compound  space group  case  theory  remark  result
HN(CH3)2(ads) on IrAl(110) with Al/Ir termination  -  -  r²SCAN+rVV10//rev-vdW-DF2  the same calculation in rev-vdW-DF2 missed its lab check on binding energies  ΔG_ads (harmonic approximation, 200 °C, 10 Pa) 0.00 eV; ΔG_ads (harmonic approximation, 300 °C, 10 Pa) 0.25 eV; ΔG_ads (harmonic approximation, 400 °C, 10 Pa) 0.50 eV
Au (gold)  Fm-3m  Pb_Au at the (111) intrinsic stacking fault, bulk site taken as the zero of energy  RPBE on rescaled r²SCAN geometries (VASP)  not checked against measurements  segregation energy in a hexagonally stacked layer 1.2 Å from the fault centre -0.087 eV; site energy ΔE in a cubic (ABC) stacking environment, 3.6 Å from the central plane of the planar defect -0.032 eV
baddeleyite-type hafnium oxide  -  Zr-H pair (Zr_Hf–H_i), spin-polarized, total moment 0 μB at charge state +1 and 1 μB at charge state 0  DD-r²SCAN  one charge is never the lowest (negative U); the host also self-traps holes; such values missed their lab check  vertical PL energy, valence band hole captured by the defect at q = 0 4.60 eV
rutile germanium dioxide  P42/mnm  N-vacancy pair (NO–VO), charge +2, spin 1/2, about C2v symmetry, nucleus: O with 3 Ge at 1.88 to 1.92 Å, 2.58 Å from the atom with the most spin, mean of 4 alike  DD-PBE0 on HSE06 geometries  -  a_iso(¹⁷O) -7.26 MHz; ¹⁷O axial hyperfine parameter b with A∥ = a + 2b -4.84 MHz; e²qQ/h for ¹⁷O 7.68 MHz; ∫(ρ↑ − ρ↓) dV over the atom's Voronoi cell 0.023 electrons
amorphous HfO2 between Ti3AlC(001) electrodes  -  C atom (bonded to 5 Ti at 2.06 to 2.10 Å and 1 Al at 2.07 Å; bonded to the added Al; 1.9 Å into the electrode from the electrode's outer plane) at Al on Ti's site (in the electrode's outer plane) in a stack  r²SCAN ΔSCF  atoms' shifts narrowly missed their lab check; one small model of the interface; the stack's own moments are left out  C 1s core-level shift (CLS) referenced to the same atom in the defect-free cell 0.09 eV
cubic indium oxide  -  Na in an interstitial position (Na_i), each chemical potential set to the energy per atom of the pure element  HSE  a lower state may be missing; not checked against measurements  defect formation energy at mid-gap -0.73 eV; stable charge state q at midgap EF 1 e; defect formation energy at the valence band maximum (q = +1) -2.03 eV
amorphous InGaO_x (In/Ga = 1/1)  -  O atom (bonded to 1 In and 2 Ga; 3.66 Å from the defect) at interstitial H (charge -1; as a hydroxyl; nearest metals Ga at 2.4 Å, Ga at 2.5 Å, In at 2.7 Å, In at 2.7 Å and Ga at 2.7 Å)  HSE06 on r²SCAN geometries  such values missed their lab check; a learned potential made the glass; metals trap two of the electrons, and in HSE06 such forms are almost never as stable as charge +1; includes a lasting rearrangement of the glass  ¹⁷O quadrupolar coupling constant C_Q 4.30 MHz
reaction Ta(SiH3)Cl4(g) → Ta(SiH3)Cl3(g) + Cl(g)  -  -  ωB97M-V//ωB97X-D3(BJ)  not checked against measurements  bond strength (BDE, 0 K) 3.80 eV
gas-phase reaction MoF3 → MoF2 + F  -  -  a collision-limit estimate on r²SCAN-D4//PBE0-D3(BJ) with Lindemann falloff  not checked against measurements  log10 of the upper-bound rate coefficient in s⁻¹ (300 °C, 100 Pa N2 buffer gas) -34.2
gaseous CoF(CO)3  -  name: tricarbonylfluorocobalt  PBE0-D3(BJ)//ωB97X-D3(BJ)  not checked against measurements  anion vertical detachment energy 2.19 eV
gaseous SbMe2(iPr)  -  name: isopropyldimethylantimony  ωB97M-V without VV10//ωB97X-D3(BJ)  not checked against measurements  average static electronic dipole polarizability 16.4 Å^3
otherwise bare Si(001)-(2×1)  -  reaction SiH2* → SiH* + H* (decomposition of an adsorbed fragment; the group's H moves to a surface Si atom that is two bonds from its site) bridging the two atoms of one dimer (Si and Si), 2.36 nm² slab cell  rev-vdW-DF2//r²SCAN+rVV10  not checked against measurements; the path was followed in a higher electronic state  energy of reaction 0.17 eV
Mo (molybdenum)  Im-3m  Ar in an interstitial position (Ar_i), preferred site, Ar with 4 neighboring Mo, referenced to gas-phase Ar  r²SCAN  not checked against measurements  energy of solution ΔE_sol (ZPE not included) 12.87 eV; E_sol (with ZPE) 12.94 eV
a free-standing (010) film of 10 cation layers cut from β (C2/m) Ga2O3  -  indexed on a 12.2 × 3.0 × 5.8 Å cell, with 3 HF taken up on each face per 69 Å² cell  r²SCAN on r²SCAN+rVV10 geometries  not checked against measurements; sensitive to the arrangement of H  magnitude of the vacuum-level step across the film 0.00 eV
the gas-phase ion-pair formation e⁻ + MgI → Mg⁺ + I⁻ + e⁻  -  -  CCSD(T)//ωB97X-D3(BJ)  not checked against measurements  Eth (thermochemical, 0 K) 6.53 eV
CdS (cadmium sulfide)  P63mc  prismatic-plane stacking fault on (11-20), displacement vector 1/2[1-101], one fault every 29 Å  r²SCAN  not checked against measurements; a shift away from the gap comes only from the repetition  computed narrowing of the energy gap Eg 0.041 eV; valence band maximum relative to that of the perfect crystal 0.063 eV; CBM shift relative to the perfect crystal 0.023 eV
4H-silicon carbide  -  C vacancy (VC), energetically preferred configuration in each charge state  HSE  not checked against measurements  (+2/+1) CTL above the VBM 1.70 eV; dε(+2/+1)/dP, referenced to the VBM -6 meV/GPa; pressure derivative of the (+2/+1) level depth below the conduction-band minimum 8 meV/GPa
beta-silicon nitride  P63/m  Ge-vacancy pair (GeSi–VN), N site, CN = 3 (Si), d_avg = 1.74 Å, M = 1 μB (q = -2), 0 μB (q = -3), metastable at q = -3  r²SCAN  such values missed their lab check  full width at half maximum of the emission band at 0 K for hole capture at charge -3 0.54 eV
freestanding (110)-oriented monoclinic ZrO2 (P21/c) thin film with a thickness of 8 cation layers  -  4 H2O(ads) per side per cell, cell area 39 Å²  r²SCAN on r²SCAN+rVV10 geometries  not checked against measurements; some molecules are loosely bound and turn easily; sensitive to the arrangement of H  magnitude of the vacuum-level step across the film 0.00 eV
MgPd5P  P4/mmm  -  GGA-PBEsol  not checked against measurements  total Fermi surface area, summed over both spins 17.0 Å⁻²; ⟨vF⟩ 6.05 ×10⁵ m/s; DOS at EF 0.298 states/(eV atom)
*Mo(NH)Br → *MoBr + *NH on β-Mo2N(001) (Mo/N-terminated)  -  -  optB88-vdW//rev-vdW-DF2  the same calculation in rev-vdW-DF2 missed its lab check; the surface itself rearranges; a much lower path may exist  intrinsic activation energy of the surface step, from the adsorbed reactant 1.19 eV
Hf (single atom) / free-standing pristine 1L 1H-TaS2  -  -  RPBE on rev-vdW-DF2 geometries  the same calculation in r2SCAN+rVV10 missed its lab check  binding energy at the most stable site, relative to the free atom (positive = bound) 6.29 eV; saddle-point energy for permeation relative to the free atom -2.75 eV
WC (tungsten carbide)  P-6m2  unsupported (0001) film with a thickness of 2.41 nm, made, 17 atomic layers, symmetric W termination  PBEsol on rescaled r²SCAN geometries  this method missed its lab check on elements' work functions  work function Φ 5.03 eV
tetragonal PbTiO3  P4mm  C on Ti's site  HSE  -  distance between C and its nearest neighbor O in the +2 charge state 1.25 angstrom; magnitude of the C displacement from its lattice site for defect charge +2 1.04 angstrom; distance between C and its nearest neighbor O in the 0 charge state 1.24 angstrom; magnitude of the C displacement from its lattice site for defect charge 0 1.03 angstrom
RuCpEt(CO)2 adsorbed on bare W(110)  -  undissociated, 0.88 molecules/nm²  r²SCAN+rVV10  this method missed its lab check  electronic adsorption energy ΔE_ads, exothermic negative -4.51 eV
N2 adsorbed on Co/Si-terminated CoSi(100) precovered with 15.4 Si per nm²  -  1.17 nm² cell  RPBE//rev-vdW-DF2  the same calculation in rev-vdW-DF2 missed its lab check on clean surfaces; it binds differently on the clean surface  coverage-induced change in adsorption energy from the clean surface (positive if weaker) 0.66 eV
a bilayer of α-In2Se3 (fourfold side down) on α-In2Se3 (fourfold side up) in AcBbA BcCaB stacking  -  at -2% biaxial strain, sites lettered from the bottom, anions in capitals  rev-vdW-DF2  not checked against measurements; a layer's own planes slip at some shifts, so it may keep its form only by symmetry  valence band edge referenced to the upper vacuum level -6.346 eV; energy of the conduction band bottom with the top-side vacuum level set to zero -5.881 eV
amorphous In-Ga-Zn oxide (In:Ga:Zn = 1:2:1)  -  O atom (bonded to 2 In and 2 Ga at 1.98 to 2.26 Å), defect-free, quenched sample 1  HSE06 on r²SCAN geometries  such values missed their lab check; a learned potential made the glass  ¹⁷O quadrupolar coupling constant C_Q -2.64 MHz
reaction Ru(EtCp)* + H* → Ru* + EtCpH* on Ru(10-15)  -  EtCpH: 1-ethylcyclopentadiene  RPBE//rev-vdW-DF2  the saddle is only one stage's, and another may be higher; DFT didn't follow the whole path  barrier height from the separately adsorbed reactants 1.79 eV
MgCl2 surface with (10-14) orientation  -  ligand transfer Cl* + H(Me2amd) → Me2amd* + HCl (Me2amd = N,N'-dimethylacetamidinate), which hands Me2amd to a top Mg atom (originally bonded to 5 Cl), lateral cell area of 1.56 nm²  r²SCAN+rVV10  the product has a lower form  ΔZPE of reaction (separated reactants → separated products) -0.12 eV
surface reaction C2H5(ads) → C2H4(ads) + H(ads) on ScSi(010) with mixed Sc/Si termination (c < a < b)  -  -  optB88-vdW//rev-vdW-DF2  the same calculation in rev-vdW-DF2 missed its lab check  intrinsic activation energy of the surface step, from the adsorbed reactant 0.85 eV
Hf0.5Zr0.5O2:Mg (Pca2₁, 3.12% cation-site substitution, 1.56% of O sites vacant for charge balance)  -  ε_biax = -3%, (001) film, one Zr16Hf15MgO63 SQS, monodomain, axes: 1 long, 3 along P (P = 0 in fluorite)  r²SCAN+rVV10  -  clamped-ion elastic constant C33 459 GPa